Computed values

a dielectric-dependent hybrid + spin-orbit coupling predicts that the Ba0.5Ca0.5Zr0.75Hf0.25O3/KNbO3 heterojunction, coherently strained to (001)-oriented KTaO3 has a VBO (Ba0.5Ca0.5Zr0.75Hf0.25O3 relative to KNbO3) of -0.349 eV, a calculated band gap of Ba0.5Ca0.5Zr0.75Hf0.25O3 of 5.561 eV and a calculated band gap of KNbO3 of 2.902 eV.